Simulation summary

wurtzite-phase Al0.67Sc0.33N(0001) layer between two platinum (111) contacts held at the same potential, thickness 16 cation planes, cation-ordered alloy (zigzag chains of the less abundant cation), fcc-Pt strained in plane to the ferroelectric, atomically sharp interfaces, monodomain; LDA on r²SCAN+rVV10 geometries (remark: the same calculation in r2SCAN+rVV10 missed its lab check; includes any change in the interface's bonding); n-type Schottky barrier for P away from the electrode relative to P toward it: -0.29 eV
clean NiAl(110), surface Al atom (bonded to 6 Ni and 3 Al, and to Cl and P of the adsorbate; level with the adsorbate-free surface's top heavy atom) beside reacted PCl3 (split into P (on Al and Ni) and 3 × Cl (on Al and Ni)), at a coverage of 1.08/nm²; RPBE ΔSCF on r²SCAN+rVV10 geometries (remark: its lab check passed, but had no case like this; its calibration, in a metal, may not carry over; other products may be lower); Al 2p3/2 core-level binding energy relative to E_F (calibrated against one experimental peak): 73.16 eV